DFT results

Crystal, Symmetry, Case, Theory, Remark, ²⁹Si HFC A_xx (principal value of smallest magnitude) [MHz], Middle principal silicon-29 HFC value by magnitude [MHz], Largest-magnitude principal value of the ²⁹Si hyperfine tensor [MHz]
4H-SiC, -, "scandium substitutional on silicon adjacent to a vanadium substitutional on silicon, 4H polytype, charge -1, spin 1/2, on the quasi-cubic site of Si and the quasi-cubic site of Si, about C1 symmetry, nucleus: Si with 4 C at 1.87 to 1.90 Å, 3.05 Å from the atom with the most spin, mean of 2 alike", DFT-HSE06, the isotropic part lacks core polarization, -27.1, -27.5, -32.0
Si-I, -, "Zn_Si–Co_i pair, charge 0, spin 1/2, about Cs symmetry, nucleus: Si with 3 Si at 2.33 to 2.37 Å, 1 Zn at 2.44 Å and 1 Co at 2.64 Å, 2.64 Å from the atom with the most spin, mean of 2 alike", DFT-HSE06, the ground state is unsure; may be spin-contaminated; the isotropic part lacks core polarization, -7.01, -20.7, -22.8
alpha-quartz SiO2, P3221, "Mg on Si's site next to interstitial Li, charge +1, spin 1, about C2 symmetry, nucleus: Si with 4 O at 1.59 to 1.68 Å, 1.68 Å from the atom with the most spin, mean of 2 alike", DFT-HSE06, the ground state is unsure; the isotropic part lacks core polarization, 15.8, 16.9, 17.5